r2SCAN meta-GGA predicts that an O atom (bonded to 2 Ga and 2 Zn; 3.62 Å from the defect) at interstitial H (charge -1; as H on metal; nearest metals Zn at 1.7 Å, In at 2.1 Å, Zn at 2.9 Å, Ga at 3.0 Å and In at 3.2 Å) in am-InGaZnO<sub>4</sub> (remark: such values missed their lab check; a learned potential made the glass; usually not the lowest form at this charge; includes a lasting rearrangement of the glass) has a ¹⁷O quadrupolar coupling constant C_Q of 2.54 MHz and an asymmetry parameter η of the electric field gradient tensor of 0.43.